CO2* → CO* + O* on Ru(10-11) by rev-vdW-DF2 (remark: this method missed its lab check) -> activation barrier from the adsorbed reactant 0.24 eV, energy of the transition state relative to the gas-phase reactant -0.62 eV
the reaction cyclo[CH2CHCHCHCHCH]* → C6H6* + H* on Mo(110) by rev-vdW-DF2 (remark: this method missed its lab check) -> activation barrier from the adsorbed reactant 0.10 eV
decomposition of adsorbed SiF3CH3 to adsorbed CH3 and adsorbed SiF3 on the Ir(111) surface by r2SCAN+rVV10//rev-vdW-DF2 (remark: the same calculation in rev-vdW-DF2 missed its lab check; a much lower path may exist; DFT didn't follow the whole path) -> activation barrier from the adsorbed reactant 1.02 eV, energy of the transition state relative to the gas-phase reactant 0.60 eV